Calculated properties

orthorhombic TiMoRe in Cmcm by r2SCAN meta-GGA → interband contribution to ε_2 at 3 eV 27, interband contribution to ε_2 at 5 eV 18
rhombohedral Cr2VMoO6 in R3 by r2SCAN+U → N_v at 300 K 1e+21 cm^-3, VB1–VB2 splitting in the spin channel of the VBM 0.02 eV, energy separation between the spin-up and spin-down valence-band maxima 1.10 eV